Calculated properties

- reaction Ru(C₂H₅)* + H* → Ru* + C₂H₆* on Ru(101̄5): optB88-vdW//rev-vdW-DF2 (remark: the same calculation in rev-vdW-DF2 missed its lab check) activation barrier from the separately adsorbed reactants 1.13 eV